Simulation summary

With r²SCAN+rVV10, we obtain for In2CdHgI4 (C2/m) an In 5p orbital occupancy per atom of 1.2, an I 5p orbital occupancy per atom of 5.4 and a mean energy of the filled iodine 5p states measured from the valence band edge of -2.79 eV. Calculations on Mn2Pr3Sb3O14 (R-3m) with r²SCAN+U yield a Sb 5p orbital occupancy per atom of 1.1, a mean energy of the filled antimony 5p states measured from the valence band edge of -6.11 eV, an O 2p orbital occupancy per atom of 5.0 and a mean energy of the filled oxygen 2p states measured from the valence band edge of -3.72 eV. Calculations on ZrBr2Cl6 (C2/c) with r²SCAN+rVV10 yield a Zr 4d orbital occupancy per atom of 2.4, a Br 4p orbital occupancy per atom of 4.9, a mean energy of the filled bromine 4p states measured from the valence band edge of -1.94 eV, a Cl 3p orbital occupancy per atom of 5.3 and a mean energy of the filled chlorine 3p states measured from the valence band edge of -2.80 eV. Calculations on Bi2Ni4Zr2HfSb2 (I-42m) with DFT-r2SCAN yield a Sb 5p orbital occupancy per atom of 3.7 and a mean energy of the filled antimony 5p states measured from the valence band edge of -3.42 eV. With DFT-r2SCAN, we obtain for ZnCu4Ca2Ge3 (P-4m2) a Cu 3d orbital occupancy per atom of 9.7, a Cu 3d-band center vs. EF (occupied states) of -3.40 eV, a Zn 3d orbital occupancy per atom of 10, a Zn 3d-band center vs. EF (occupied states) of -7.55 eV, a Ge 4s orbital occupancy per atom of 1.6 and a Ge 4s-band center vs. EF (occupied states) of -8.75 eV. Calculations on MgZr6Bi (Amm2) with DFT-r2SCAN yield a Zr 4d orbital occupancy per atom of 3.2, a Zr 4d-band center vs. EF (occupied states) of -1.43 eV, a Bi 6s orbital occupancy per atom of 1.6, a Bi 6s-band center vs. EF (occupied states) of -11.80 eV, a Bi 6p orbital occupancy per atom of 3.7 and a Bi 6p-band center vs. EF (occupied states) of -3.67 eV. With DFT-r2SCAN, we obtain for Ni3Tm2B6 (Cmmm) a Tm 5d orbital occupancy per atom of 2.1, a Tm 5d-band center vs. EF (occupied states) of -3.95 eV, a Ni 3d orbital occupancy per atom of 8.7, a Ni 3d-band center vs. EF (occupied states) of -2.70 eV, a B 2p orbital occupancy per atom of 2.6 and a B 2p-band center vs. EF (occupied states) of -4.39 eV. Calculations on Al4IrRh3 (Pmmm) with DFT-r2SCAN yield a Rh 4d orbital occupancy per atom of 8.5, a Rh 4d-band center vs. EF (occupied states) of -3.66 eV, an Ir 5d orbital occupancy per atom of 8.2, an Ir 5d-band center vs. EF (occupied states) of -4.01 eV, an Al 3p orbital occupancy per atom of 2.1 and an Al 3p-band center vs. EF (occupied states) of -5.09 eV. Calculations on KPd2Bi2 (C2/m) with r²SCAN+rVV10 yield a K 3p orbital occupancy per atom of 6.0, a K 3p-band center vs. EF (occupied states) of -14.67 eV, a Pd 4d orbital occupancy per atom of 9.4, a Pd 4d-band center vs. EF (occupied states) of -2.96 eV, a Bi 6s orbital occupancy per atom of 1.8 and a Bi 6s-band center vs. EF (occupied states) of -11.20 eV. With DFT-r2SCAN, we obtain for CuRbF5 (P4/mmm) a Rb 4p orbital occupancy per atom of 6.0, a mean energy of the filled rubidium 4p states measured from the valence band edge of -6.61 eV, a Cu 3d orbital occupancy per atom of 8.5, a mean energy of the filled copper 3d states measured from the valence band edge of -4.02 eV, a F 2p orbital occupancy per atom of 5.6 and a mean energy of the filled fluorine 2p states measured from the valence band edge of -1.75 eV. Calculations on Li3Sr2HgSb4 (P-4m2) with r²SCAN+rVV10 yield a Hg 5d orbital occupancy per atom of 9.9, a Hg 5d-band center vs. EF (occupied states) of -7.84 eV, a Sb 5s orbital occupancy per atom of 1.7, a Sb 5s-band center vs. EF (occupied states) of -9.41 eV, a Sb 5p orbital occupancy per atom of 4.4 and a Sb 5p-band center vs. EF (occupied states) of -2.54 eV. Calculations on PaLiCs2Se4 (P2/m) with r²SCAN+rVV10 yield a Cs 5p orbital occupancy per atom of 6.0, a mean energy of the filled cesium 5p states measured from the valence band edge of -8.49 eV, a Pa 6d orbital occupancy per atom of 2.7, a Pa 5f orbital occupancy per atom of 1.7, a mean energy of the filled protactinium 5f states measured from the valence band edge of -0.96 eV and a Se 4p orbital occupancy per atom of 4.7. Calculations on Sr3Au4Zn2In2 (P-3m1) with DFT-r2SCAN yield an In 5p orbital occupancy per atom of 2.2 and an In 5p-band center vs. EF (occupied states) of -2.84 eV. With DFT-r2SCAN, we obtain for RhMnZrHf (F-43m) a Rh 4d orbital occupancy per atom of 8.2 and a Rh 4d-band center vs. EF (occupied states) of -3.67 eV. With DFT-r2SCAN, we obtain for LaRh3P2 (C2/m) a La 5d orbital occupancy per atom of 2.2, a La 5d-band center vs. EF (occupied states) of -3.25 eV, a La 4f orbital occupancy per atom of 0.2, a La 4f-band center vs. EF (occupied states) of -2.23 eV, a Rh 4d orbital occupancy per atom of 8.2 and a Rh 4d-band center vs. EF (occupied states) of -2.98 eV. With r²SCAN+U, we obtain for VBaTlF6 (P3m1) a V 3d orbital occupancy per atom of 2.9, a mean energy of the filled vanadium 3d states measured from the valence band edge of -2.35 eV, a F 2p orbital occupancy per atom of 5.7 and a mean energy of the filled fluorine 2p states measured from the valence band edge of -4.53 eV.